First-principles data

| crystal | space group | case | theory | remark | result | measured |
|---|---|---|---|---|---|---|
| decomposition of surface-bound CH<sub>2</sub>NH to surface-bound CHNH and hydrogen adatom on Cu(111) | - | - | r2SCAN+rVV10//rev-vdW-DF2 | not checked against measurements | ΔE of reaction with adsorbates at infinite separation 0.23 eV | - |
| amorphous In-Ga-Zn-O (In:Ga:Zn = 3:1:2) | - | O atom (of a hydroxyl; neighbours Ga at 1.94 Å (which has 5 O), In at 2.26 Å (7 O); H at 0.975 Å; 0.97 Å from the defect) at interstitial H (charge -1; as a hydroxyl; nearest metals Ga at 2.4 Å, In at 2.6 Å, Zn at 2.7 Å, In at 2.7 Å and In at 2.9 Å) | r2SCAN ΔSCF | a learned potential made the glass; metals trap two of the electrons, and in HSE06 such forms are almost never as stable as charge +1; includes a lasting rearrangement of the glass; without the cell's charged background, about 0.2 eV higher per unit of positive charge | O 1s chemical shift in binding energy, referenced to the average of all O sites in the defect-free film 1.42 eV | - |
| 4H-carborundum | - | point defect Pt<sub>C</sub>, 4H phase, carbon k position, uncharged | r²SCAN | - | Pt–Si interatomic distance (3 closest Si neighbours) 2.26 Å; Pt–Si bond-stretching force constant (3 nearest Si neighbours) 13.0 eV/Å²; 4th shortest Pt–Si interatomic distance 2.30 Å; bond-stretching force constant k between Pt and its 4th closest Si atom 12.2 eV/Å² | - |
| polar dissociation of an isolated ZnF(NH<sub>2</sub>) molecule to ZnF⁺ and NH<sub>2</sub>⁻ by electron impact | - | - | PBE0-D3(BJ)//ωB97X-D3(BJ) | not checked against measurements | thermodynamic threshold energy at 0 K 12.35 eV | - |
| gaseous NbFCl⁻ | - | triplet, anion of: chlorofluoroniobium | ωB97X-D3(BJ) | a ground state's spin is unsure | Hirshfeld partial charge on niobium -0.24 e; Hirshfeld partial charge on fluorine -0.36 e; Hirshfeld partial charge on chlorine -0.40 e; Nb Hirshfeld spin population 2.00; F Hirshfeld spin population 0.00; Cl Hirshfeld spin population 0.01 | - |
| Sb_6 cluster adsorbed on Ti(0001) | - | most stable cluster geometry obtained, surface reaction not included | PBEsol | the same calculation in r2SCAN+rVV10 missed its lab check; a larger cell may hold a lower, longer shape; the program warned about an electronic state; the slab's magnetism may be an artefact | energy gain per atom on clustering of isolated adatoms (positive if clustering is favourable) -0.05 eV; reaction energy for cluster(N) → cluster(N−1) + isolated adatom, all adsorbed -0.12 eV; per-atom atomisation energy of the adsorbed cluster into gas-phase atoms, leaving the clean slab 4.79 eV; fragmentation energy into adsorbed clusters of 4 and 2 atoms -0.12 eV; fragmentation energy into adsorbed clusters of 3 and 3 atoms -0.26 eV | - |
| CO2 adsorbed on Mo(110) precovered with 10.7 CO per nm² | - | 1.12 nm² cell | rev-vdW-DF2 | - | total net Bader charge summed over the adsorbate atoms 0.00 e; ΔΦ (after minus before adsorption) 0.00 eV; top harmonic vibrational frequency of the adsorbed species 2343 1/cm | - |
| the gas-phase reaction MoCl3(OH)2 → MoCl3(OH) + OH | - | - | a collision-limit estimate on CCSD(T)//PBE0-D3(BJ) | not checked against measurements | log10 of the upper limit to the high-pressure-limit rate constant (s⁻¹) at 200 °C -12.1; log10 of the upper limit to the high-pressure-limit rate constant (s⁻¹) at 300 °C -6.8; log10 of the upper limit to the high-pressure-limit rate constant (s⁻¹) at 400 °C -3.1 | - |
| AlCl3/(2×2)-O/Ru(0001) with a quarter monolayer of hcp-site O | - | 0.99 intact molecules per nm² | RPA@PBEsol//r2SCAN+rVV10 | not checked against measurements; counts from the monomer, though the vapour can be largely dimers | binding energy to the surface (negative if bound) -2.21 eV | - |
| an isolated pair of neutral O and P atoms | - | lowest electronic state found, positive if the P end is positive | scalar-relativistic r2SCAN | - | dipole moment with the atoms 0.35 Å apart -4.09 D; dipole moment with the atoms 0.4 Å apart -4.11 D; dipole moment with the atoms 0.45 Å apart -4.08 D; dipole moment with the atoms 0.5 Å apart -4.06 D; dipole moment with the atoms 0.6 Å apart -4.02 D; dipole moment with the atoms 0.7 Å apart -2.58 D | - |
| SiH<sub>2</sub>Cl<sub>2</sub> on amorphous SiO<sub>2</sub> with 2.1 trimethylsiloxy (OSiMe3) and 2.1 OH groups per nm² | - | undissociated, 0.69 molecules/nm² | HSE06-D3//r2SCAN+rVV10 | not checked against measurements; distant slab atoms move, so it may depend on the cell's size; one small patch, and a learned potential made the glass; the surface is metastable, as it has a lower form | binding energy to the surface (negative if bound) -0.55 eV | - |
| gas-phase dissociative ionization e⁻ + isoprene → CH3C(CH2)CHCH⁺ (rearranged) + H + 2 e⁻ | - | parent molecule: 2-methyl-1,3-butadiene | r2SCAN-D4//ωB97X-D3(BJ) | - | thermodynamic threshold energy at 0 K 11.41 eV | - |
| F + F system (two neutral atoms in free space) | - | ΔE = E<sub>pair</sub> − ΣE_atom, lowest electronic state identified | scalar-relativistic LDA | not checked against measurements | V(r = 0.7 Å) 53.62 eV; V(r = 0.8 Å) 26.07 eV; V(r = 0.9 Å) 11.42 eV; V(r = 1 Å) 3.642 eV; V(r = 1.1 Å) -0.410 eV; V(r = 1.2 Å) -2.399 eV | - |
| regular Ge-Ge bond near the nitrided GeO<sub>2</sub>/Ge(001) interface | - | 1.1 Å into the Ge from interface 2, total charge 0, reaction: among the atoms of Ge-Ge + HF, a step that breaks Ge-Ge and F-H and forms Ge-H, Ge-H and Ge-F | RPBE | one path at one site in one model; a more direct path may be much lower; not checked against measurements | forward energy barrier 1.66 eV; reverse activation energy 0.97 eV | - |
| magnesium monoxide | Fm-3m | point defect Hf<sub>Mg</sub>, q = +2, n<sub>def</sub> = 1 × 10²⁰ cm⁻³, no scattering by free carriers | r2SCAN + T-matrix and Boltzmann transport | this method missed its lab check on dopants that give free carriers; the defect's scattering is probably a little low | average phonon-defect scattering rate at 2 THz 5.2 ns⁻¹; average phonon-defect scattering rate at 3 THz 67 ns⁻¹; average phonon-defect scattering rate at 4 THz 470 ns⁻¹; average phonon-defect scattering rate at 6 THz 110 ns⁻¹; average phonon-defect scattering rate at 8 THz 93 ns⁻¹; average phonon-defect scattering rate at 12 THz 190 ns⁻¹ | - |
| IrCl(NH2) + Cl channel of gas-phase IrCl2(NH2) dissociation | - | - | B2GP-PLYP-D3(BJ)//ωB97X-D3(BJ) | not checked against measurements; includes a large, rough spin-orbit shift; a ground state's spin is unsure; spin-contaminated | bond dissociation energy at 0 K 3.34 eV | - |
| β-Si3N4(0001) with 6.0 NH2 and 6.0 NH per nm² | - | N atom (in C6H18N3Ti; bonded to 2 C and Ti; one of 3 alike) of the adsorbed product of the step N-H* + Ti(NMe2)4 → N-Ti(NMe2)3* + HNMe2, coverage 0.67 per nm² | PBEsol ΔSCF on r2SCAN+rVV10 geometries | not checked against measurements; the product may have lower forms | N 1s XPS chemical shift vs. N bonded to 2 C and Ti in gas-phase Ti[N(CH3)2]4 -0.79 eV | - |
| the gas-phase ion-pair formation e⁻ + SiMe3(CF3) → SiMe3⁺ + CF3⁻ + e⁻ | - | - | B2GP-PLYP-D3(BJ)//ωB97X-D3(BJ) | not checked against measurements | thermodynamic threshold energy at 0 K 8.44 eV | - |
| nickel disilicide | Fm-3m | (111) facet, outer planes as cut: Si/Ni/Si/Si at depths of 0.0/0.8/1.6/3.1 Å | optB88-vdW//rev-vdW-DF2 | not checked against measurements | work function 4.78 eV | NiSi2 (Fm-3m): work function = 5.03 eV |
| amorphous In-Ga-Zn oxide (In:Ga:Zn = 1:3:2) | - | Zn atom (bonded to 4 O at 1.92 to 2.02 Å), defect-free, quenched sample 1 | r2SCAN with semicore states | such values missed their lab check; a learned potential made the glass | QCC C_Q for Zn-67 15.1 MHz | - |
| clean (-111) face of HfO<sub>2</sub> in the monoclinic phase | - | F atom (bonded to Mo, and to Hf of the surface; one of 3 alike) of intact adsorbed MoF6, adsorbate coverage of 0.76 per nm² | r2SCAN ΔSCF on r2SCAN+rVV10 geometries | not checked against measurements; at best metastable, as a reacted form is lower | chemical shift ΔE<sub>b</sub> of the fluorine 1s binding energy relative to fluorine bonded to molybdenum in MoF<sub>6</sub> vapour -2.31 eV; initial-state contribution to the F 1s core-level shift relative to F bonded to Mo in gas-phase MoF<sub>6</sub> -1.13 eV; screening contribution to the F 1s binding energy shift with respect to F bound to Mo in gaseous MoF<sub>6</sub> -1.18 eV | - |
| InGaZnO<sub>4</sub> in the amorphous state | - | Zn atom (bonded to 5 O; 3.81 Å from the defect) at an O vacancy holding one H (charge -1; as H on metal; the missing O was bonded to 1 In and 3 Ga; nearest metals Ga at 2.0 Å, Ga at 2.2 Å, Ga at 2.5 Å, In at 2.5 Å and In at 2.9 Å) | LAK on r2SCAN geometries | such values missed their lab check; a learned potential made the glass; metals trap two of the electrons, and in HSE06 such forms are almost never as stable as charge +1 | QCC C_Q for Zn-67 17.1 MHz | - |
| sulfur on W sites in the tetragonal WSi<sub>2</sub>(110) / Ta-terminated WC-type TaN(0001) coincidence interface | - | 0.71 nm² of interface per solute atom, surface cell ratio 4:9, relative rotation 0.2°, residual TaN strain 3.1% / 2.3% | RPBE | the same calculation in r2SCAN missed its lab check; an idealized interface, with no sites tried inside the TaN; the conductor would break within itself first | solute-induced change in the work of separation per solute atom in the Rice-Wang model, solute on the TaN side after fracture (negative = embrittling) -4.72 eV | - |
| gas-phase dissociative electron attachment e⁻ + Hf(vinyl)Cl3 → HfCl3⁻ + C2H3 | - | - | r2SCAN-D4//ωB97X-D3(BJ) | not checked against measurements | thermodynamic threshold energy at 0 K 2.43 eV | - |
| amorphous Al2O3 with 7.2 OH per nm² | - | reaction [C2H5O]* + HfCl4 → Cl* + [C2H5O]HfCl3 at a full inhibitor layer of ethanol (bound by EtOH + OH* → C2H5O* + H2O; 5.4 per nm²), less one molecule per cell,, 1.11 nm² cell | optB88-vdW//r2SCAN+rVV10 | not checked against measurements; one patch of a glass that a learned potential made; the slab has a lower form | overall energy change of reaction from isolated reactants to isolated products 0.32 eV | - |
| the product complex of the gas-phase ligand exchange MoO2I2 + Al(CH3)3 → MoO2(CH3)I + Al(CH3)2I | - | singlet | ωB97X-D3(BJ) | - | Al-I bond distance (bond that forms during the reaction) 2.70 Å; Al-I Mayer bond order (bond formed by the reaction) 0.43 | - |
| gaseous AlMe(SMe) | - | name: (methanethiolato)(methyl)aluminium | ωB97M-V//ωB97X-D3(BJ) | - | Al-centred 3s character of the orbital holding the additional electron in the structurally relaxed anion 38 %; Al-centred 3p character of the orbital holding the additional electron in the structurally relaxed anion 32 %; S-centred 3p character of the orbital holding the additional electron in the structurally relaxed anion 9 %; C-centred 2p character of the orbital holding the additional electron in the structurally relaxed anion 8 %; proportion of the additional electron's orbital in the relaxed negative ion not described by the free atoms' occupied shells 8 %; RMS radius of the excess-electron orbital in the relaxed anion 2.2 Å | - |
| one Sn atom on free-standing monolayer 1H-MoS2 with a vacancy of one Mo and three of its S neighbours (cut from the upper face) | - | - | HSE06+rVV10 on r2SCAN+rVV10 geometries | the same calculation in r2SCAN+rVV10 missed its lab check | adsorption energy at the most stable site, relative to the isolated atom (positive = bound) 3.42 eV; transition-state energy relative to the isolated atom, for passage through the sheet -2.95 eV; energy of the most strongly bound site measured from the adatom state on the pristine sheet -2.27 eV; transition-state energy of through-layer migration, adatom on the pristine layer as reference -1.79 eV | - |
| amorphous Ta2O5 with 4.7 OH per nm² | - | reaction O-[C3H9Si]* + HfCl4 → O-HfCl3* + [C3H9Si]Cl at a full inhibitor layer of (dimethylamino)trimethylsilane (bound by SiMe3(NMe2) + H* → SiC3H9* + C2H7N; 3.9 per nm²), 1.27 nm² cell, gas at 10 Pa | transition-state theory on HSE06-D3(BJ)//r2SCAN+rVV10 | not checked against measurements; a higher saddle may lie on the way; one patch of a glass that a learned potential made; the slab has a lower form; with estimated vibrations | E<sub>a</sub>(from adsorbed state, 250 °C) in the Arrhenius rate law 2.42 eV; log10 of the surface reaction rate constant relative to the adsorbed state, k in s⁻¹, T = 250 °C -11.2; log10 of the reverse rate constant in s⁻¹ at 250 °C -0.2; log10 of the reaction probability per impingement at T = 250 °C -23.2 | - |
| isolated neutral Tc–Au atom pair | - | unrestricted formalism, lowest electronic state obtained | scalar-relativistic MP2 | unlike r2SCAN's | net unpaired electron count at an internuclear distance of 1.5 Å 2; net unpaired electron count at an internuclear distance of 1.6 Å 2 | - |
| HfO<sub>2</sub>:Yb (Pca2₁, 18.8% cation-site substitution, 4.69% of O sites vacant for charge balance) | - | σ = 0, Hf<sub>26</sub>Yb<sub>6</sub>O<sub>61</sub> SQS (one configuration), monodomain, direction 1 = longest axis, direction 3 = +P defined from the fluorite structure | PBEsol | not checked against measurements; the polar phase is strongly distorted; a more distorted form of the stress-free polar phase is lower | stiffness tensor element c<sub>11</sub> 319 GPa; stiffness tensor element c<sub>22</sub> 396 GPa; stiffness tensor element c<sub>33</sub> 388 GPa; stiffness tensor element c<sub>23</sub> 133 GPa; stiffness tensor element c<sub>13</sub> 103 GPa; stiffness tensor element c<sub>12</sub> 130 GPa | - |
| nickel monosilicide | Pnma | cleavage fracture on (001) planes, isostructural with MnP, b axis shortest and c longest, split between layers 0.93 Å apart to give two silicon-terminated surfaces | r²SCAN | - | traction at a rigid opening displacement of 0.15 Å 17.1 GPa; traction at a rigid opening displacement of 0.3 Å 26.4 GPa; traction at a rigid opening displacement of 0.45 Å 29.9 GPa; traction at a rigid opening displacement of 0.6 Å 30.7 GPa; traction at a rigid opening displacement of 0.8 Å 27.9 GPa; traction at a rigid opening displacement of 1.05 Å 23.4 GPa | - |